Computed values

* Cs₂Au₆Se₃S (Cm): DFT (PBEsol) effective mass of electrons 0.39 m_0
* Cs₂RbBi₃Te₂SSe₃ (P1): r2SCAN+D3(BJ)-ATM effective mass of electrons 0.20 m_0
* K2TlInO4 (P2/m): DFT-LDA effective mass of electrons 0.29 m_0
* potassium osmium fluoride KOsF₆ (R3̄m): DFT (PBEsol) effective mass of electrons 5.13 m_0
* calcium zinc oxide Ca₃ZnO₄ (Pm): mBEEF effective mass of electrons 0.41 m_0
* KSePTe (Cc): TASK (remark: doubtful) effective mass of electrons 1.25 m_0
* indium gallium aluminum phosphide InGa₂Al₂P₅ (I4̄m2): r2SCAN meta-GGA effective mass of electrons 0.31 m_0
* Sc₄O₄IBr₃ (Cm): rVV10 effective mass of electrons 2.46 m_0
* CsRbAuI (F-43m): r2SCAN meta-GGA effective mass of electrons 0.43 m_0
* K₂HSCl (P2₁/m): r2SCAN meta-GGA effective mass of electrons 0.45 m_0
* intermetallic LiScAuGa (F4̄3m): DFT-LDA effective mass of electrons 0.97 m_0
* Sn₂HfGeP₄ (Cm): r2SCAN meta-GGA effective mass of electrons 0.54 m_0
* BaCa₃BiTe₂Br (Immm): r2SCAN meta-GGA (remark: doubtful) effective mass of electrons 0.39 m_0
* NaLa2TaS2O4 (P1): DFT (PBEsol) effective mass of electrons 1.32 m_0
* K₂Na₂SiO₄ (C2/m): r2SCAN meta-GGA effective mass of electrons 0.42 m_0
* CoPS (Pmn2₁): TM (remark: doubtful: the gap is so narrow that the bands may be inverted) effective mass of electrons 0.76 m_0
* tantalum ruthenium arsenide TaRuAs (F4̄3m): DFT (PBEsol) (remark: doubtful) effective mass of electrons 0.25 m_0
* Rb₂ZnGeS₄ (I4̄2m): rSCAN effective mass of electrons 0.69 m_0
* Cd₂Mg₄SOTe₄ (C2): AK13 effective mass of electrons 0.33 m_0
* cesium potassium lithium telluride CsKLi₂Te₂ (P3̄m1): DFT (PBEsol) effective mass of electrons 0.25 m_0
* aluminum tin selenide AlSnSe₃ (P3̄1m): DFT-LDA effective mass of electrons 0.10 m_0
* molybdenum tungsten oxide Mo₃WO₁₂ (P4): r2SCAN meta-GGA effective mass of electrons 0.25 m_0
* CaIn2Te4 (I-4): DFT (PBEsol) effective mass of electrons 0.28 m_0
* scandium indium yttrium nitride Sc₃In₂YN₆ (P3̄m1): TASK effective mass of electrons 0.55 m_0